We ran HSE06-D3(BJ)//r2SCAN+rVV10 on H2 adsorbed on a full inhibitor layer of butyl(dimethylamino)dimethylsilane (bound by SiMe2(nBu)(NMe2) + H* → SiC6H15* + C2H7N; 2.7 per nm²) on amorphous Al₂O₃ surface bearing 7.2 OH groups per nm² (1.11 nm² supercell) (remark: r2SCAN+rVV10 missed its lab check on layers' densities and losses; one patch of a glass that a learned potential made; the slab has a lower form) and found that its molecular adsorption energy (negative if bound) is -0.08 eV. When MoOCl4 adsorbed on (111)-oriented TiN terminated by a full monolayer of NH instead of the next plane of nitrogen (0.93 nm² supercell) is calculated with r2SCAN+rVV10 (remark: not checked against measurements; crowded by its periodic images; the adsorbed molecule is an ion), the molecular adsorption energy (negative if bound) is -2.89 eV. We ran optB88-vdW//r2SCAN+rVV10 on HfCl4 adsorbed on a full inhibitor layer of butylphosphonic acid (bound by BuPO3H2 + OH* → PC4H10O3* + H2O; 1.4 per nm²) on OH-terminated a-WO₃ (4.1 OH/nm²) as a model for tungsten native oxide (1.46 nm² supercell) (remark: not checked against measurements; one patch of a glass that a learned potential made; the adsorbed precursor has a lower state, perhaps behind a barrier) and found that its molecular adsorption energy (negative if bound) is -1.23 eV. We ran rev-vdW-DF2//r2SCAN+rVV10 on H2 adsorbed on methylated amorphous SiO2 (a model of SiOCH), with 2.8 Si-CH3 and 1.4 OH per nm², carrying the product of O-H* + Ru(EtCp)(NC4H4) → O-Ru(EtCp)* + pyrrole (1.45 nm² supercell) (remark: not checked against measurements; one patch of a glass that a learned potential made; the reference surface relaxed to a lower form; the slab may have a lower form) and found that its molecular adsorption energy (negative if bound) is -0.47 eV.